DFT results

RbRhSe2 [R-3m] was studied in DFT (r2SCAN), where its energy of formation equals -0.84 eV per atom.
RbLiNpTe3 [Cmcm] was studied in r2SCAN+rVV10, where its energy of formation equals -1.22 eV per atom.
Within DFT (r2SCAN), Y3IrAgAuIn3 [P-6] is found to have an energy of formation of -0.77 eV per atom.
Cd3(BO3)2 (cadmium orthoborate) [P-1] was studied in DFT (r2SCAN), where its energy of formation equals -1.92 eV per atom.
TlCuF3 [I4/mcm] was studied in DFT (r2SCAN), where its energy of formation equals -1.91 eV per atom.
Hf4GeSe5 [C2/m] was studied in DFT (r2SCAN), where its energy of formation equals -1.31 eV per atom.
Within r2SCAN+rVV10, RaHBr [P4/nmm] is found to have an energy of formation of -1.62 eV per atom.
Measurements on Nd(NO3)3·6H2O (P-1) find a formation enthalpy of -728.39 kcal/mol for Nd(NO3)3(H2O)6 (298 K). Within r2SCAN+rVV10, Nd(NO3)3·6H2O [P-1] is found to have an energy of formation of -1.09 eV per atom.